Simulation summary

AlVO3 (R3c), start: HSE06 by DFT (HSE06) => HSE06 starting-point band gap for G0W0 3.00 eV
calcite-type vanadium borate (R-3c) by DFT (HSE06) => HSE06 starting-point band gap for G0W0 2.83 eV
Mg3O4V (P2/c) by DFT (HSE06) => HSE06 starting-point band gap for G0W0 3.37 eV
CaO2V (I41/amd), start: HSE06 by DFT (HSE06) => HSE06 starting-point band gap for G0W0 3.38 eV